DFT results

According to optB88-vdW, the Hf2ZrIn3 (010) surface (Cmmm) (19.7-Å-thick slab) (remark: doubtful) has a density of electronic states g(E) within roughly 0.2 eV on either side of the Fermi level of 0.691 states/eV per atom.
At the r²SCAN+SOC level, the AgCuAu2Sn2 (110) surface (Cmme) (5.3-Å-thick slab) shows a density of electronic states g(E) within roughly 0.2 eV on either side of the Fermi level of 0.380 states/eV per atom.